Simulation summary

Crystal & Space group & Case & Method & Remark & Result \\
\hline
Hf1 S6 Sn2 & - & isolated sheet & HSE06 hybrid DFT & - & ionization potential (IP) 7.27 eV \\
Ru2O3 & C2/m & on the lattice of V2O3 & r2SCAN meta-GGA & - & mean nearest-neighbour (NN) spacing 1.918 Å; ⟨d⟩ from the Ru site to its 6 NNs 2.016 Å \\
tetragonal Al1 Au1 Se1 Te1 & P4mm & pressure: 2 GPa & rVV10 & - & calculated band gap E$_{g}$ 0.00 eV \\
Ta5Au7 & C2/m & - & r2SCAN meta-GGA & - & volume 17.3 Å3/atom \\
hexagonal Ge1 Zn3 & P6$_{3}$/mmc & - & DFT (PBEsol) & - & volume 15.7 Å3/atom \\
tetragonal Fe1 O4 Sb1 & I4$_{1}$md & +1.2% biaxial strain parallel to (001) & HSE06 hybrid DFT & - & calculated minimum direct band gap 3.025 eV; elastic strain energy 3.318 meV/atom; mean in-plane normal stress in the tension-positive convention 3.952 GPa \\
triclinic In1 Sb2 Se1 & P$\bar{1}$ & - & r2SCAN meta-GGA & - & hole conductivity effective mass (directional harmonic mean) 0.273 m0 \\
tetragonal Bi2 Mg4 N1 & I4/mmm & - & DFT (PBEsol) & without LO-TO splitting & highest Γ-point phonon frequency 472 1/cm \\